Calculated properties

| compound | symmetry | system | method | remark | result |
|---|---|---|---|---|---|
| NCO⁻ + Sn(NCO)3 fragmentation channel of gas-phase Sn(NCO)4⁻ | - | - | ωB97M-V//ωB97X-D3(BJ) | not checked against measurements | ΔE of dissociation at 0 K 2.63 eV |
| (0001)-oriented α-Al2O3 with a hydroxylated surface (15.3 bridging OH sites/nm²) | - | band of the antisymmetric Si-C stretch of CH3 bonded to Si (mixed with the rock of CH3 bonded to Si; 2 modes per cell) at the reacting site after the step O-H* + SiMe3Cl → O-SiMe3* + HCl, cell covering 1.4 square nanometres | r²SCAN+rVV10 | the product may have lower forms | average length of the bonds undergoing the stretching vibration 1.881 Å; Cartesian force constant of the bonded pair projected onto the bond axis 13.8 eV/Å²; share of the assigned vibration in the band 55 % |
| methyl-functionalized amorphous SiO2 (model of SiOCH) with 2.8 Si-CH3/nm² and 1.4 OH/nm² | - | reaction O-H* + TiBr4 → O-TiBr3* + HBr, cell footprint 1.45 nm² | ωB97M-V//r²SCAN+rVV10 | not checked against measurements; one patch of a glass that a learned potential made; the slab may have a lower form | energy change of reaction from isolated reactants to adsorbed products -0.66 eV; reaction energy to the fully separated products, referenced to the separated reactants -0.34 eV; net reaction energy with reactants and products at infinite separation and the surface annealed -0.45 eV; gaseous product desorption energy 0.33 eV |
| polar o-HfO2 co-doped on the cation sublattice with Y (12.5%) and Ta (12.5%) | - | fully relaxed at zero stress, one Hf24Y4Ta4O64 special quasirandom structure, uniform switching path that exchanges the polar and spacer layers | r²SCAN+rVV10 | not checked against measurements | energy difference between the reversed and initial states at fixed dopant positions -6.9 meV per formula unit; spontaneous polarization Ps (half the switched charge along c) 52.8 μC/cm² |
| polar o-HfO2 co-doped on the cation sublattice with Sc (12.5%) and Nb (12.5%) | - | σ = 0, Hf24Sc4Nb4O64 SQS (one configuration), monodomain, direction 1 = longest axis, direction 3 = +P defined from the fluorite structure | DFT-r2SCAN | not checked against measurements | elastic constant C11 340 GPa; elastic constant C22 395 GPa; elastic constant C33 393 GPa; elastic constant C23 124 GPa; elastic constant C13 92 GPa; elastic constant C12 124 GPa |
| the gas-phase dissociative ionization e⁻ + SiHFCl2 → SiHCl2⁺ + F + 2 e⁻ | - | - | ωB97M-V//ωB97X-D3(BJ) | not checked against measurements | thermochemical onset at 0 K 14.35 eV |
| gaseous WHF3⁻ | - | doublet, anion of: trifluorohydridotungsten | B2GP-PLYP-D3(BJ)//ωB97X-D3(BJ) | a ground state's spin is unsure | quartet-state electronic energy with respect to the doublet state 0.16 eV |
| bare ruthenium(0001) | - | reaction [C5H14NSi]* + HfCl4 → Cl* + [C5H14NSi]HfCl3* at a full inhibitor layer of (dimethylamino)trimethylsilane (bound by SiMe3(NMe2) → SiC5H14N* + ½ H2; 1.9 per nm²), in-plane cell area 1.57 nm², pressure of the gas 10 Pa | transition-state theory on r²SCAN+rVV10 | not checked against measurements; the product can fall back, so it assumes a further step that takes 1 s; with estimated vibrations | log10 of net reaction events per site per second at 150 °C, disregarding competing reactions -14.4; log10 of net reaction events per site per second at 250 °C, disregarding competing reactions -14.2; log10 of net reaction events per site per second at 350 °C, disregarding competing reactions -14.0 |
| bare tungsten(110) | - | tetraisopropoxohafnium adsorbed on a full inhibitor layer of bis(dimethylamino)dimethylsilane (bound by SiMe2(NMe2)2 → SiC4H12N* + C2H6N*; 1.3 per nm²), in-plane cell area 1.48 nm², pressure of the gas 10 Pa | transition-state theory on rev-vdW-DF2//r²SCAN+rVV10 | not checked against measurements; with estimated vibrations | log10(θ) at adsorption-desorption equilibrium for the intact molecule, 250 °C, reactions ignored -9.0 |
| Al atom dissolved interstitially in amorphous Si2N2O | - | in charge state +1, EF = (E_VBM + E_CBM)/2, averaged over the most favourable site per cell | PBEsol on r²SCAN geometries | not checked against measurements; a learned potential made the glass; the guest binds to a flaw of the glass in some cells; the glass settled further in some cells; this method may prefer other sites | formation energy with μ_Al = E(bulk Al) -0.06 eV; solution energy (atomic Al reference) -3.87 eV |
| the transition state of the gas-phase ligand exchange TaCl5 + Al(N(CH3)2)3 → Ta(N(CH3)2)Cl4 + Al(N(CH3)2)2Cl | - | singlet path, step 2 of 2 | ωB97X-D3(BJ) | - | absolute value of the imaginary frequency 116 cm^-1; length of the additional Cl-Al bond between the two reactants 2.52 Å; Mayer bond order (MBO) of the additional Cl–Al bond linking the reactants 0.40; Hirshfeld group charge Q of the atoms originating from the first reactant 0.08 e |
| near-interfacial V_O in an amorphous HfO2/InGa3Zn2O8 bilayer, both layers amorphous | - | at a depth of 0.1 Å in amorphous HfO2 from interface 2, with 2 Hf, 1 In and 1 Zn nearest neighbors | DFT-HSE06 | one site in one model; shallow levels aren't counted; the defect moves or rebonds away from this site; a lower structure may be missing | Fermi-level-independent charge state in the band gap of amorphous InGa3Zn2O8 2 e |
| 4H-silicon carbide | - | F_i center, 4H polytype, -1 charge state, defect concentration 1×10²⁰ cm⁻³, free-carrier scattering neglected | r²SCAN + T-matrix and Boltzmann transport | this method missed its lab check on dopants that give free carriers; the defect's scattering is probably a little low | average phonon-defect scattering rate at 2 THz due to force-constant changes only 0.095 ns⁻¹; average phonon-defect scattering rate at 3 THz due to force-constant changes only 0.46 ns⁻¹; average phonon-defect scattering rate at 4 THz due to force-constant changes only 1.4 ns⁻¹; average phonon-defect scattering rate at 6 THz due to force-constant changes only 6.6 ns⁻¹; average phonon-defect scattering rate at 8 THz due to force-constant changes only 24 ns⁻¹; average phonon-defect scattering rate at 12 THz due to force-constant changes only 29 ns⁻¹ |
| wz-GaN with a cation-site Gd concentration of 8.33% | - | (0001) thin film under +1% biaxial strain, one quasirandom Ga44Gd4N48 supercell, monodomain state | DFT-r2SCAN | not checked against measurements | elastic constant C11 302 GPa; elastic constant C12 118 GPa; elastic constant C13 100 GPa; elastic constant C33 317 GPa; elastic constant C44 88 GPa |
| low-density amorphous structure of InGaZnO4 at 5.24 grams per cubic centimetre | - | O atom (neighbours Ga at 1.89 Å (which has 4 O), Ga at 1.96 Å (4 O), Ga at 2.01 Å (4 O); 1.77 Å from the defect) at an O vacancy (charge +2; the missing O was bonded to 2 Ga and 1 Zn; nearest metals Ga at 1.8 Å, Ga at 2.0 Å, Zn at 2.3 Å, Zn at 3.0 Å and Zn at 3.7 Å) | DFT-r2SCAN | not checked against measurements; a learned potential made the glass; includes a lasting rearrangement of the glass; without the cell's charged background, about 0.2 eV higher per unit of positive charge; with the core hole its sign may differ | initial-state O 1s core-level shift (CLS) from the mean O binding energy in the defect-free film 0.73 eV; O 1s binding energy shift in the initial-state approximation, relative to the same atom without the defect 0.74 eV |
| rock salt magnesia | - | Li_i center, +1 charge state, excluding phonon scattering by free carriers | HSE06 (partly with r²SCAN force constants) + T-matrix and Boltzmann transport | the same calculation in r2SCAN missed its lab check on dopants that give free carriers; the defect's scattering is probably a little low | lattice thermal conductivity κL (300 K, 1e17 defects/cm³) 54.8 W/m·K; 300 K lattice thermal conductivity at a defect density of 1E18 cm-3 54.7 W/m·K; phonon contribution to the thermal conductivity at 300 K with 1 × 10¹⁹ defects per cm³ 53.2 W/m·K; lattice heat conductivity for 1 × 10²⁰ defects per cubic centimetre at 300 K 43.3 W/m·K; κph (T = 300 K, n_def = 1 × 10²¹ cm⁻³) 23.2 W/m·K |
| step in which adsorbed CH2CC and adsorbed O react to give adsorbed CHCC and adsorbed OH on Mo(110) | - | - | RPBE//rev-vdW-DF2 | not checked against measurements | ΔE_rxn (species adsorbed separately) 0.87 eV |
| gaseous As(SiMe3)Cl2 | - | name: dichloro(trimethylsilyl)arsine | binary-encounter-Bethe (BEB) theory on Hartree-Fock orbitals with an ωB97M-V threshold | not checked against measurements | total electron-impact ionization cross section Q_ion(10 eV) 0.301 Å²; total electron-impact ionization cross section Q_ion(12 eV) 0.804 Å²; total electron-impact ionization cross section Q_ion(15 eV) 2.92 Å²; total electron-impact ionization cross section Q_ion(20 eV) 8.11 Å²; total electron-impact ionization cross section Q_ion(30 eV) 15.2 Å²; total electron-impact ionization cross section Q_ion(50 eV) 20.6 Å² |
| gas-phase oxidative addition Rh(EtCp)(CO) + NH3 → RhH(EtCp)(NH2)(CO) | - | - | transition-state theory with Eckart tunneling on ωB97M-V//ωB97X-D3(BJ) | this method missed its lab check on rates; may be far slower at low pressure; the pair may be trapped as a complex | base-10 logarithm of the limiting high-pressure rate constant k∞ in cm³ molecule⁻¹ s⁻¹ at 100 °C -15.2; base-10 logarithm of the limiting high-pressure rate constant k∞ in cm³ molecule⁻¹ s⁻¹ at 200 °C -15.0; base-10 logarithm of the limiting high-pressure rate constant k∞ in cm³ molecule⁻¹ s⁻¹ at 300 °C -14.8; base-10 logarithm of the limiting high-pressure rate constant k∞ in cm³ molecule⁻¹ s⁻¹ at 400 °C -14.6 |
| loss of the Cl ligand (Al(acac)Cl* → Al(acac)* + Cl*) over Al/Ni-terminated NiAl(110) | - | acac: acetylacetonate | rev-vdW-DF2 | - | r(Al···Cl) of the scissile bond in the transition structure 4.36 Å; magnitude of the TS imaginary frequency with the slab atoms held fixed 19 cm^-1; net QTAIM charge on the adsorbate in the transition state 0.23 e; zero-point energy contribution to the forward activation barrier -0.01 eV |
| electron-impact cracking of MoF5Cl gas to MoF4Cl⁺ + F + 2e⁻ | - | - | B2GP-PLYP-D3(BJ)//ωB97X-D3(BJ) | not checked against measurements | thermochemical onset at 0 K 13.11 eV |
| gaseous TiCl(NH2)2 | - | name: diamidochlorotitanium | B2GP-PLYP-D3(BJ)//ωB97X-D3(BJ) | not checked against measurements; spin-contaminated; an electronic state is unsure | EA (vertical) -0.01 eV |
| dissociation of adsorbed O2 into 2 O adatoms on the Si-terminated TaSi2(10-12) surface | - | - | harmonic transition-state theory on RPBE//rev-vdW-DF2 | the surface itself rearranges; it probably has a faster way to split; no saddle, as the path falls straight to the products; a reactant or product has no intact minimum | log10 of the reverse rate constant in s⁻¹ at 300 °C, per site at unit coverages -27.1 |
| a-InZnO (In:Zn = 5:1) | - | O atom (bonded to 3 In; to 4 In without the defect; 3.75 Å from the defect) at interstitial H (charge +1; as a hydroxyl; nearest metals Zn at 2.6 Å, In at 2.7 Å, Zn at 2.8 Å, In at 2.9 Å and In at 3.2 Å) | DFT-r2SCAN | not checked against measurements; a learned potential made the glass; without the cell's charged background, about 0.2 eV higher per unit of positive charge; with the core hole its sign may differ | initial-state O 1s core-level shift (CLS) from the mean O binding energy in the defect-free film -0.23 eV; O 1s binding energy shift in the initial-state approximation, relative to the same atom without the defect 0.14 eV |
| β-Si3N4 (0001) surface with NH2 and NH densities of 6.0 and 6.0 nm⁻², respectively | - | reaction N-H* + Si(OEt)4 → N-Si(OEt)3* + EtOH (first ligand exchange), cell cross-section 1.50 nm² parallel to the surface | r²SCAN+rVV10 | - | Bader net atomic charge on the reacting N atom, transition state -1.87 e; Bader net atomic charge on the reacting H atom, transition state 0.54 e; Bader net atomic charge on the reacting Si atom, transition state 3.28 e; Bader net atomic charge on the reacting O atom, transition state -1.24 e |
| H-passivated Si(100)-2×1 with each dimer atom bonded to one H | - | reaction AcOH → OAc* + H* (by O-H scission, opening one of the surface's Si-Si bonds; AcOH = acetic acid), cell footprint 1.18 nm² | optB88-vdW//r²SCAN+rVV10 | not checked against measurements | energy change of reaction from isolated reactants to adsorbed products -0.92 eV |
| zinc-blende GaAs | F-43m | interstitial Ru, in its lowest form at each charge | DFT-r2SCAN | - | relaxation volume of the defect with charge +2, electron chemical potential at the VBM 7.8 Å³; defect relaxation volume in charge state +2 at EF = E_CBM 43.2 Å³; sensitivity of the defect formation energy to biaxial tensile strain in the (001) plane, charge state +2, electron chemical potential at the VBM -40 meV/%; strain derivative of the defect formation energy under uniaxial tension along [110], charge state +2, Fermi level at the VBM -20 meV/% |
| (10-10)-oriented wurtzite ZnO with H adsorbed on its bare surface to an areal density of 4.5 nm⁻² | - | simulation cell with a 1.34 nm² cross-section parallel to the surface | r²SCAN+rVV10 | from a provisional projection | average H–O ICOHP of added H bonded to 1 O -9.22 eV; average H–O ICOBI of added H atoms coordinated to 1 O 0.78 |
| B- and P-doped silica glass with B:P:Si = 3:2:14 (simulated as Si28B6P4O75) | - | reaction P=O + H2O → P(OH)-OH of one molecule with one P=O bond, at one 1.46 Å P=O bond of the attacked PO4 unit, selected for low transition-state energy, the doubly bonded O bound to 1 P | PBE0-D3(BJ) on r²SCAN+rVV10 geometries | not checked against measurements; the glass is a bond-switching model | energy of the pre-reaction complex relative to the gas-phase molecule and the bare glass -0.07 eV |
| surface reaction CH3C(O)CHCHCHCH_ads → CH2C(O)CHCHCHCH_ads + H_ads on single-crystal Ir(211) | - | - | rev-vdW-DF2 | not checked against measurements | ΔE_rxn (species adsorbed separately) -0.64 eV |
| an isolated pair of neutral Sr and Cd atoms | - | lowest electronic state found, relative to the separate atoms | scalar-relativistic ωB97M-V | not checked against measurements | interaction energy ΔE_int at 2.2 Å 4.335 eV; interaction energy ΔE_int at 2.4 Å 2.701 eV; interaction energy ΔE_int at 2.6 Å 1.576 eV; interaction energy ΔE_int at 2.8 Å 0.883 eV; interaction energy ΔE_int at 3 Å 0.462 eV; interaction energy ΔE_int at 3.25 Å 0.168 eV |
| S + Ir system (two neutral atoms in free space) | - | pair potential normalized to the Coulomb repulsion of the bare nuclei, lowest electronic state obtained | scalar-relativistic r²SCAN | not checked against measurements | screening function χ at an internuclear separation of 0.3 Å 0.122; screening function χ at an internuclear separation of 0.35 Å 0.0955; screening function χ at an internuclear separation of 0.4 Å 0.0757; screening function χ at an internuclear separation of 0.45 Å 0.0601; screening function χ at an internuclear separation of 0.5 Å 0.0481; screening function χ at an internuclear separation of 0.6 Å 0.0319 |